h-BN (space group P63/mmc), C on B's site next to Si on B's site, at the measured lattice, charge +1, C1 symmetry by PBEsol -> mean distance from C to 3 N neighbours (for the defect's C) 1.364 Å